crystal; symmetry; case; method; Voronoi atomic spin population ρ [electrons]
monoclinic HfO2; P2_1/c, No. 14; tungsten-zirconium pair (W(Hf)–Zr(Hf)), charge 0, spin 1, about C1 symmetry, nucleus: Hf with 7 O at 2.04 to 2.25 Å, 3.42 Å from the atom with the most spin; DD-PBE0 on HSE06 geometries; 0.006